Computed values

Co6PtPd (P4/mmm), +1.2% uniaxial strain along [110]
functional: PBEsol+SOC
calculated bandgap energy: 0.0 eV

Si2CSn (Pmm2, No. 25), at p = 4.5 GPa
functional: rev-vdW-DF2
calculated bandgap energy: 0.0 eV

LiAlSnPbO6 (R3, No. 146)
functional: HSE12s
calculated bandgap energy: 3.0 eV

C2H8FN4O4P (Cc, No. 9), at p = 4.5 GPa
functional: r²SCAN+D3(BJ)-ATM
calculated bandgap energy: 5.4 eV

Co3Sn2Sb (P4/mmm)
functional: LDA
calculated bandgap energy: 0.0 eV

TaNb2Se6H3 (Cm), Cm order with 67% unlike pairs
functional: HSE06+D3
calculated bandgap energy: 2.1 eV

In5Zn (Pmma, No. 51)
functional: HSE12s
calculated bandgap energy: 0.0 eV

In2Al2PAs3 (Cmmm), at 8 GPa
functional: HSE06
calculated bandgap energy: 0.0 eV

GeSnTe2 (P4/mmm)
functional: r2SCAN
calculated bandgap energy: 0.0 eV

Li4HF3 (Pm-3m, No. 221), [111] axis strained by +1.5%, remaining dimensions unchanged
functional: HSE06
calculated bandgap energy: 8.5 eV

CoPtNi4 (Pm, No. 6)
functional: HSE06
calculated bandgap energy: 0.0 eV

TiNbN (P4/nmm, No. 129)
functional: vdW-DF-cx
calculated bandgap energy: 0.0 eV

Hf2WS4Se2 (Cm, No. 8)
functional: HSE06+D3(BJ)
calculated bandgap energy: 0.0 eV

SrY2S3 (P-3m1, No. 164), starting from P-3m1 structure 1
functional: HSE06
calculated bandgap energy: 0.0 eV

Ti2ZrCo3 (P4/mmm), on the lattice of Hf2ZrCo3
functional: vdW-DF-cx
calculated bandgap energy: 0.0 eV

InPO (C2/m, No. 12)
functional: evGW0@r²SCAN
calculated bandgap energy: 1.4 eV